{"compound": "monoclinic hafnium dioxide", "space_group": "P21/c", "system": "complex of an oxygen vacancy and a substitutional titanium impurity at the hafnium site, Q = -2, S = 1, O site, CN 4, avg. d(O–Hf) = 2.20 Å, ~C1", "method": "r2SCAN on HSE06 geometries", "N↑ − N↓ summed over all Hf atoms [electrons]": 0.20, "N↑ − N↓ summed over all O atoms [electrons]": 0.29, "N↑ − N↓ summed over all Ti atoms [electrons]": 1.51}